Simulation summary

| crystal | space group | case | theory | remark | result |
|---|---|---|---|---|---|
| Mn2Zn5 | C2/c | - | r2SCAN meta-GGA | 40% if the elements aren't told apart | share of the equilibrium shape on its main form of face 21 % |
| CdPb₁₁Sn₄Te₁₆ | Cm | spin-restricted | HSEsol | - | density 7.87 g/cm³ |
| Al₃BaNi₂ | Cmcm | (110)-oriented surface | r2SCAN meta-GGA | - | adsorption energy of F by r2SCAN -2.295 eV |
| Ti6CN | P-31c | dilute Ga solute | r2SCAN meta-GGA | - | heat of solution of Ga 0.87 eV; heat of solution of Ga at saturation 2.40 eV; change of volume by one atom of Ga 12.8 Å³ |
| ordered Ga₀.₈₇₅Al₀.₁₂₅BF₄ | I4̄2m | - | HSE06 hybrid DFT | - | calculated band gap 5.2 eV |
| Ni6CuAl | P4/mmm | - | r2SCAN meta-GGA | - | bulk modulus 203 GPa |
| chalcopyrite NaPN2 | I-42d | (001) surface | r2SCAN meta-GGA | - | surface energy 1.9 J/m² |
| BrDyO | R3̄m | - | vdW-DF3-opt2 | - | volume 21 Å³ per atom |
| Ag₁₆Al₇Ga₈HgTe₃₂ | I4̄ | - | r2SCAN+rVV10 | - | volume 30 Å³ per atom |
| Bi₂SbSe | R3̄m | (112̄3)-oriented surface | r2SCAN+rVV10 | perhaps lowered by a distortion | surface energy 0.3 J/m² |
| elpasolite F₆FeNaRb₂ | - | (110)-oriented surface | r2SCAN+U | - | ionization energy 7.1 eV |
| ordered Mg₀.₅Zn₀.₅SiAs₂ | I4̄ | sodium dopant on a zinc site | r2SCAN, against HSE06's band edges | - | defect's acceptor level, above the valence-band top 0.21 eV; defect's deepest level, from the nearer band edge 0.21 eV; peak of the defect's emission 1.31 eV |
| C₃GaV₄ | P6₃/mmc | neutral carbon vacancy, C-rich regime | r2SCAN meta-GGA | - | formation energy 0.3 eV |
| AlSbTeZn | R3m | start: r²SCAN | GW (G0W0@r2SCAN) | - | calculated band gap 2.3 eV |
| ordered GaSe₀.₅S₀.₅ | P3̄m1 | - | G0W0@r2SCAN (with r2SCAN's spin-orbit coupling added) | - | calculated least direct gap by G0W0 with spin-orbit coupling 2.57 eV; calculated excess of the least direct gap over the band gap by G0W0 with spin-orbit coupling 0.01 eV |
| Cu₂Rb₂Te₄Zr | C222 | - | r2SCAN+rVV10 | - | shear modulus 16 GPa; Young's modulus 41 GPa |
| Ge₂Ni₃Sr | P6₃/mmc | - | r2SCAN meta-GGA | - | magnetic moment 0.0 μB per atom |
| Ca₂PPt₈ | P6̄m2 | (0001)-oriented surface | r2SCAN meta-GGA | - | surface energy 1.3 J/m² |
| ordered Hf₀.₅Zr₀.₅S₃ | Pm | - | optB86b-vdW | - | formation energy -1.3 eV per atom |
| HoRuGa3 | Pm-3m | - | r2SCAN+rVV10 | - | bulk modulus 128 GPa |
| BaGe₂O₅ | Cmce | (001)-oriented surface | r2SCAN meta-GGA | - | ionization energy 5.0 eV |
| Cu₃TaTe₄ | I4̄2m | - | r2SCAN+rVV10 | - | shear modulus 15 GPa; Young's modulus 41 GPa |
| N₃Sc₄ | R3̄m | (0001)-oriented surface | the study of adsorption in HSE06+D4 (starting from r2SCAN's structures) | - | adsorption energy of O by HSE06+D4 -3.93 eV |
| Cl₄MgNa₂ | Pbam | - | r2SCAN+rVV10 | - | density 2.32 g/cm³; energy above competing phases 5 meV/atom; cohesive energy 3.51 eV/atom |